DFT results

formula, case, theory, remark, result
alpha-quartz SiO2, "complex formed by B replacing Si and the Na interstitial, charge 0, atom: B with 4 O at 1.43 to 1.52 Å, part of the defect", r2SCAN ΔSCF, "such values missed their lab check, which had only other elements", B 1s core-level binding energy shift relative to substitutional B on the Si site in charge state -1 1.15 eV; B 1s initial-state CLS vs. B_Si (q = -1) 1.18 eV; final-state screening term in ΔEB(B 1s) relative to B_Si(q = -1) -0.03 eV
"(OH + H)/Si(100)-(2×1) (one pair per dimer, all OH on one side of the row)", "B atom (bonded to 3 Cl, and to O of the surface) of intact adsorbed BCl3, coverage 0.85 per nm²", r2SCAN ΔSCF on r2SCAN+rVV10 geometries, "not checked against measurements; at best metastable, as a reacted form is lower", B 1s BE shift from B with 3 bonded Cl neighbors in BCl3 vapor -2.35 eV; B 1s initial-state shift vs. B bound to 3 Cl in BCl3(g) -0.73 eV; core-hole screening part of the B 1s CLS relative to B coordinated to 3 Cl in an isolated BCl3 molecule -1.62 eV